Simulation summary

At the r2SCAN level, a (1 1 0) slab of MgBeGa intermetallic (space group Pnma) shows an E$_{surf}$ of 1.03 J m-2.
At the r2SCAN+rVV10 level, a (2 1 3) slab of chalcopyrite MgSnSb$_{2}$ (remark: may be polar) shows an E$_{surf}$ of 0.66 J m-2.